Calculated properties

Compound	Symmetry	Method	Remark	Energy of mixing from InGa3Al2N6 and InGa3Sc2N6 in the R3 structure [meV/atom]
InGa3ScAlN6	R3	LAK	doubtful: it includes the strain energy of another functional's geometry	-0.684